Sr-Ge codoped zincblende AlN with 12.5% and 12.5% of the cations replaced, respectively, fully relaxed, single Al₃₆Sr₆Ge₆N₄₈ SQS; r²SCAN+rVV10; mean Bader net atomic charge on aluminum 2.48 e; mean Bader net atomic charge on germanium 2.00 e; mean Bader net atomic charge on strontium 1.41 e; mean Bader net atomic charge on nitrogen -2.29 e
Ga-Y codoped zincblende AlN with 12.5% and 12.5% of the cations replaced, respectively, fully relaxed, single Al₃₆Ga₆Y₆N₄₈ SQS; r²SCAN+rVV10; mean Bader net atomic charge on aluminum 2.48 e; mean Bader net atomic charge on yttrium 1.96 e; mean Bader net atomic charge on gallium 1.60 e; mean Bader net atomic charge on nitrogen -2.31 e